Calculated properties

amorphous InGaZnO4, O atom (bonded to 1 In, 1 Ga and 2 Zn; 3.06 Å from the defect) at an O vacancy holding two H (charge +2; as one H on metal and a hydroxyl; the missing O was bonded to 1 In, 1 Ga and 1 Zn; nearest metals Ga at 1.8 Å, In at 2.4 Å, Zn at 2.5 Å, Zn at 3.0 Å and Ga at 3.6 Å)
functional: r2SCAN meta-GGA
remark: not checked against measurements; a learned potential made the glass; without the cell's charged background, about 0.2 eV higher per unit of positive charge; with the core hole its sign may differ
initial-state O 1s binding-energy shift (relative to its element's mean in the defect-free film): -0.17 eV
initial-state O 1s binding-energy shift (relative to the same atom without the defect): 0.33 eV